DFT results

- isolated neutral Al–Tc atom pair, lowest-energy electronic solution found, vs. two non-interacting atoms: scalar-relativistic PBE0 (remark: not checked against measurements) two-body interaction energy at 0.2 Å separation 10256.7 eV, two-body interaction energy at 0.25 Å separation 6288.5 eV, two-body interaction energy at 0.3 Å separation 4104.8 eV, two-body interaction energy at 0.35 Å separation 2835.0 eV, two-body interaction energy at 0.4 Å separation 2041.6 eV, two-body interaction energy at 0.45 Å separation 1482.3 eV
- clean Ru(0001) surface, tricarbonyl(2,3-dimethylbutadiene)ruthenium adsorbed on a full inhibitor layer of (dimethylamino)trimethylsilane (bound by SiMe3(NMe2) → SiC5H14N* + ½ H2; 1.9 per nm²), less one molecule per cell,, 1.57 nm² slab cell, gas phase at 10 Pa: transition-state theory on optB88-vdW//r2SCAN+rVV10 (remark: not checked against measurements; with estimated vibrations) log10 of the equilibrium site occupancy (fraction of sites) by the intact molecule at 250 °C, neglecting reactions 0.0
- low-density a-InGaZnO4 model with ρ = 5.53 g·cm⁻³, O atom (bonded to 1 In and 2 Ga; 2.90 Å from the defect) at an O vacancy (charge +2; the missing O was bonded to 2 In and 1 Ga; nearest metals In at 2.2 Å, Ga at 2.3 Å, In at 2.4 Å, In at 3.3 Å and Ga at 3.6 Å): LAK on r2SCAN geometries (remark: such values missed their lab check; a learned potential made the glass) nuclear quadrupole coupling constant C_Q of ¹⁷O 5.34 MHz
- OH/H-terminated Ge(100)-(2×1) (one of each per dimer, all OH on the same side of the dimer row), band of the rock of CH3 bonded to N (mixed with the antisymmetric deformation of CH3 bonded to N; the highest in wavenumber of 3 such; 3 modes per cell) at the reacting site after the step O-H* + Hf(NMe2)4 → O-Hf(NMe2)3* + HNMe2, cell area 1.3 nm²: r2SCAN+rVV10 (remark: the product may have lower forms) share of the assigned vibration in the band 65 %
- ZrO2, tetragonal, S.G. P42/nmc, 3.12% of cation sites occupied by Ge, fully relaxed Zr31GeO64 supercell, one special quasi-random structure: HSE06 on r2SCAN+rVV10 geometries (remark: the same calculation in r2SCAN+rVV10 missed its lab check) energy above the polar orthorhombic phase (Pca2_1) 3.6 meV per formula unit
- isolated neutral Xe–La atom pair, putative electronic ground state: scalar-relativistic r2SCAN energy of the highest occupied orbital at an internuclear distance of 1.4 Å -3.07 eV, energy of the highest occupied orbital at an internuclear distance of 1.5 Å -2.91 eV, energy of the highest occupied orbital at an internuclear distance of 1.6 Å -3.10 eV, energy of the highest occupied orbital at an internuclear distance of 1.8 Å -3.01 eV, energy of the highest occupied orbital at an internuclear distance of 2 Å -2.70 eV, energy of the highest occupied orbital at an internuclear distance of 2.2 Å -2.67 eV
- breakdown of CHCCHO already adsorbed on cobalt (0001) into HCO* and CHC*: RPBE//rev-vdW-DF2 (remark: not checked against measurements) energy change of the surface reaction, each species adsorbed on its own 0.37 eV
- Si, Si self-interstitial (Si_i), charge +1, spin 1/2, about C3v symmetry, nucleus: Si with 4 Si at 2.35 to 2.36 Å, 5.68 Å from the atom with the most spin, mean of 3 alike: PBEsol on HSE06 geometries (remark: this charge is never the stable one) Voronoi atomic spin population ρ 0.004 electrons
- a-InGaO (In:Ga = 3:1), In atom (bonded to 5 O; 3.77 Å from the defect) at an O vacancy holding one H (charge -1; as H on metal; the missing O was bonded to 3 In and 1 Ga; nearest metals Ga at 1.6 Å, In at 2.3 Å, In at 2.6 Å, In at 3.0 Å and In at 3.6 Å): LAK on r2SCAN geometries (remark: such values missed their lab check, which had only other elements; a learned potential made the glass; it may ionize in a larger cell; metals trap two of the electrons, and in HSE06 such forms are almost never as stable as charge +1) nuclear quadrupole interaction constant C_Q(¹¹⁵In) 239 MHz
- Cu [Fm-3m, cubic], N interstitial (N_i), preferred site, N with 6 Cu nearest neighbors, NH3 as N source and H2 as by-product: PBEsol on rescaled r2SCAN geometries (remark: the same calculation in r2SCAN missed its lab check on heats of solution) heat of solution without zero-point correction 3.11 eV, energy of dissolution (r2SCAN ZPVE included) 2.69 eV
- wurtzite AlN alloyed with Zn and Si at 4.17% and 4.17% of the cation sites, respectively, fully relaxed Al44Zn2Si2N48 supercell, one special quasi-random structure: r2SCAN+rVV10 crystallographic density 3.413 g/cm3, effective polar phonon frequency perpendicular to c 671 cm⁻¹, effective polar optical phonon frequency parallel to the c axis 618 cm⁻¹
- reaction of F⁻ with the Si(SiH3)3–Cl cluster model of halogen-etched Si that breaks the Si–Cl bond in water, plus 6 explicit H2O, etchant conc. 1 M, proceeding associatively: ωB97M-V/C-PCM//B3LYP-D4 (remark: this method missed its lab check) G(reactant complex) − G(separated reactants) at 25 °C 19.9 kJ mol⁻¹, ΔG(separated reactants → intermediate adduct) at 25 °C -32.1 kJ mol⁻¹, Gibbs free energy of the product complex relative to the separated reactants at 25 °C -42.2 kJ mol⁻¹
- an isolated pair of neutral Ga and I atoms, lowest electronic state found, relative to the separate atoms: scalar-relativistic PBE0 (remark: not checked against measurements) two-body interaction energy at 0.7 Å separation 784.6 eV, two-body interaction energy at 0.8 Å separation 477.2 eV, two-body interaction energy at 0.9 Å separation 290.9 eV, two-body interaction energy at 1 Å separation 180.3 eV, two-body interaction energy at 1.1 Å separation 114.7 eV, two-body interaction energy at 1.2 Å separation 74.58 eV
- BN [F-43m], interstitial Ti, with the pure elements as reservoirs: HSE (remark: a lower state may be missing; a hybrid suits this metal reservoir poorly; not checked against measurements) defect formation energy at mid-gap 15.20 eV, most stable charge state with the Fermi level at midgap 2 e, defect formation energy ΔH_D,q (q = +4, E_F = E_V) 7.33 eV, defect formation energy ΔH_D,q (q = +3, E_F = E_V) 7.95 eV, defect formation energy ΔH_D,q (q = +2, E_F = E_V) 9.41 eV, defect formation energy ΔH_D,q (q = +1, E_F = E_V) 12.37 eV
- MeOH adsorbed on bare β-Ga2O3(010), not dissociated, surface concentration 0.73E14 cm-2: rev-vdW-DF2//r2SCAN+rVV10 (remark: the surface is metastable, as it has a lower form) adsorption energy, defined as E(adsorbate/surface) − E(surface) − E(free adsorbate) -1.70 eV
- aqueous conversion of [Ba(H2PO4)(H2O)8]⁺ (tricapped trigonal prismatic, singlet, ligand bound by 1 phosphoryl O, protonated at phosphoryl O ×2) to [Ba(H2PO4)(H2O)7]⁺ (square antiprismatic, singlet, ligand bound by 1 phosphoryl O, protonated at phosphoryl O ×2), balanced by liquid water; ligand, in any protonation state: phosphate: LC-ωPBE-D3(BJ)/SMD//B3LYP-D4 with no outer waters (remark: not checked against measurements) ΔG°(25 °C) -11.9 kJ mol⁻¹